First-principles data

With r2SCAN, we obtain for In2Au4Ca3 (C2/m) (remark: metallic, and in good metals electrons carry most of the heat) a Pugh's ratio B/G of 3.42, a speed of sound (longitudinal) of 3.06 km s⁻¹, a shear wave velocity of 1.40 km s⁻¹, a Debye-averaged speed of sound of 1.58 km s⁻¹, a Debye temperature (ΘD) of 164 K and a theoretical minimum κL of 0.39 W/(m·K).
Calculations on Li2TlReCl8 (P-1) with r2SCAN+rVV10 yield an absolute local spin moment on Tl including SOC of 0.17 Bohr magnetons, an absolute local spin moment on Re including SOC of 1.53 Bohr magnetons and a total spin magnetic moment with spin-orbit coupling of 1.94 μB per formula unit.
Calculations on Pt5PdSb2 (Pbam) with r2SCAN yield a worst-axis ρ0λ of 20.8 ×10⁻¹⁶ Ω m².
With r2SCAN, we obtain for Mg2Rh4Zn2B (I4/mmm) a position of the reflectivity dip of 510 nm and a R at the reflectance dip of 44 %.